Calculated properties

Within DFT-r2SCAN, Sc2VC2 [#164] is found to have a formation energy per atom of -0.56 eV atom⁻¹. Within DFT-r2SCAN, ScSbO4 [Pnc2] is found to have a magnetization M of 0.00 μB/atom. Within DFT-r2SCAN, ScMgAg2 [Fm-3m] is found to have a magnetization M of 0.00 μB/atom. RaHfO3 [#221] was studied in DFT-HSE06, where its magnetization M equals 0.00 μB/atom. orthorhombic zinc tin nitride [#33] was studied in DFT-r2SCAN, where its bulk elastic modulus equals 151 GPa. Within r2SCAN+U, Na2PbNiO4 [#15] (remark: the magnetic order is undecided) is found to have a magnetization M of 0.05 μB/atom. Within DFT-r2SCAN, Ni3Zn [#221] is found to have a shear modulus μ of 77 GPa and an elastic modulus of 203 GPa. the aluminium arsenide (001) surface [#55] was studied in DFT-r2SCAN, where its specific surface energy equals 0.77 J m-2. Within r2SCAN+rVV10, the TlCu3In6SiTe13 (01-1) surface [#1] (remark: may be polar) is found to have a specific surface energy of 0.43 J m-2. Within optB86b-vdW, Tl2In [P21/m] is found to have a formation energy per atom of 0.01 eV atom⁻¹. Within AMSET without the carriers' screening of phonons (r2SCAN's bands fitted to HSE06's, with spin-orbit coupling), ZnSb2 [#14] (temperature: 300, bands: hse06, carriers: holes, doping: 19) is found to have a Seebeck coefficient calculated with AMSET at 300 K and a hole concentration of 10¹⁹ cm⁻³ of 258 uV/K, a peak thermoelectric power factor (PF) for holes calculated with AMSET at 300 K of 31.4 μW/(cm K²), a maximum p-type power factor along the best axis at 300 K from AMSET of 71.7 μW/(cm K²), an AMSET p-type PF_best/PF_worst at 300 K and the optimal doping for the best axis of 39.8 and a p-type zT_max at 300 K for an assumed κ_lat of 0.71. Within phonons alone in r2SCAN, at 300 K, LuMgZn2 [Fm-3m] is found to have a mean free path of conduction electrons at 300 K with the r2SCAN meta-GGA of 14.9 nm. Within the RPA on a reaction (on r2SCAN's orbitals, with some energies from r2SCAN), Ta4N5 [#87] (reaction: release_N2) (remark: from its rivals) is found to have a ΔE_RPA for N2 evolution of 1.57 eV per molecule. TiV2Cu [#129] was studied in DFT-r2SCAN, where its cell volume per atom equals 13.9 Å^3/atom. Within DFT-r2SCAN, LiCaVO4 [#82] is found to have a cell volume per atom of 12.2 Å^3/atom. Within Boltzmann equation in the hybrid HSE06, Lu4Ti3O12 [#1] (temperature: 300) is found to have an average lattice thermal conductivity at 300 K (HSE06) of 4.41 W/(m·K), a lattice thermal conductivity along the least conductive direction at 300 K (BTE, HSE06) of 3.75 W/(m·K), a ratio of κ_L along the most conductive direction to that along the least conductive at 300 K (Boltzmann transport, HSE06) of 1.32, an average frequency-normalised phonon broadening at 300 K at the HSE06 level of 2.7 % and a coherence fraction κ_C/κ_L at 300 K (HSE06, BTE) of 13.19 %.